{"compound": "interstitial O near the interface of monoclinic ZrO2(001) on amorphous SiO2", "system": "3.6 Å into the monoclinic ZrO2 from interface 1, bonded to 1 O + 3 Zr at charge +2, bonded to 3 Zr at charge -2", "method": "HSE06", "remark": "one site in one model; the defect moves or rebonds away from this site; its depth differs with its charge; this method missed its lab check", "(+2/0) charge transition level above the VBM of monoclinic ZrO2 [eV]": 1.48, "depth of the +2/0 charge transition level (CTL) below the CB edge of monoclinic ZrO2 [eV]": 3.73, "+2/0 CTL referenced to the VBM of amorphous SiO2 [eV]": 2.04, "Ec − E(+2/0), amorphous SiO2 [eV]": 5.43}